Computed values

Ba substituting for La in LaSbP2 (Cm) (16.7% Ba) was studied in HSE, where its calculated HOMO-LUMO energy gap ΔE_HL equals 0.000 eV.

Within vdW-DF-cx, Hf3V2Se9Te (P3m1) is found to have a DOS within ~0.4 eV of E_F of 0.408 states/eV per atom, a spin polarisation in the vicinity of the Fermi level of 66.77 % and a maximum atom-resolved spin moment of 1.334 Bohr magnetons.

Within r²SCAN, Sb substituting for P (site 2 of 2) in CsSiP2O7F (P21) (1 in 8) (remark: doubtful: the cell isn't fully relaxed) is found to have a substitution energy of 5.15 eV.

Pt2AgTe3 (P-3m1) was studied in GGA-PBEsol, where its DOS within ~0.4 eV of E_F equals 0.370 states/eV per atom, its G_Hill equals 21.82 GPa, its VRH Young's modulus equals 58.74 GPa, its c11 equals 109.4 GPa, its c12 equals 46.14 GPa and its c13 equals 49.61 GPa.

Within MS-PBEl, Y-site Dy (Dy_Y) in wakefieldite (yttrium orthovanadate) (1/6 substitution) is found to have a net spin magnetization integrated over the cell of 5 Bohr magnetons and a maximum atom-resolved spin moment of 4.826 Bohr magnetons.

Within r²SCAN, Fe-site Pt (Pt_Fe) in ScFe4P2 (P42/mnm) (1/16 substitution) is found to have a unit cell dimension a of 7.202 Å, a lattice constant c of 3.568 Å, a ⟨d_NN⟩ (dopant site, 9-fold coordination) of 2.592 Å and a relative change in volume per atom of 1.130 %.

Within r2SCAN+D3(BJ), BiSb3P4S4 (P1) is found to have a volume per atom of 26.5 A^3/atom.

Within GGA-PBEsol, Pb substituting for Ag (10-fold site) in LaAg9Zn3 (P-1) (1 in 18) is found to have a DOS within ~0.4 eV of E_F of 0.390 states/eV per atom.

Ba4SbTe2Cl (I4/mmm) was studied in GGA-PBEsol, where its volume per atom equals 40.4 A^3/atom.

V substituting for Ti in Ti6Rh7Al16 (Fm-3m) (1 in 6) was studied in r²SCAN, where its DOS within ~0.4 eV of E_F equals 0.447 states/eV per atom.

Within r²SCAN, PdCoIn4 (P4/mmm) is found to have a DOS within ~0.4 eV of E_F of 0.580 states/eV per atom, a G_Hill of 33.98 GPa, a VRH Young's modulus of 90.98 GPa, a c11 of 137.7 GPa, a c12 of 72.43 GPa and a c13 of 72.18 GPa.

MoSi2-type Au2Al was studied in AM05, where its DOS within ~0.4 eV of E_F equals 0.231 states/eV per atom.